At the PET-OMAD-S (machine-learned potential) level, orthorhombic CuHf<sub>3</sub>C (space group Cmcm, No. 63) (remark: without LO-TO splitting) shows a highest-frequency Γ mode without LO–TO splitting of 583 1/cm. According to hybrid DFT (HSE06), tin replacing gallium (Sn<sub>Ga</sub>) (site 2 of 3) in monoclinic AlGa<sub>3</sub>BAs<sub>5</sub> (space group Cm, No. 8) (site fraction 1/15) has a calculated largest E<sub>g</sub> near the Fermi energy of 1.239 eV and a calculated occupied-unoccupied gap of 0.000 eV. At the DFT (PBEsol) level, tetragonal Zr<sub>2</sub>Sr<sub>2</sub>Sb<sub>2</sub>OF<sub>2</sub> (space group I4/mmm, No. 139) shows a K<sub>0</sub> of 69 GPa. According to MACE-MPA-0 (machine-learned potential), the (100) surface of Ir3Rh (space group I4/mmm) (3.8 Å film) has a surface energy per unit area of 2.6 J m-2.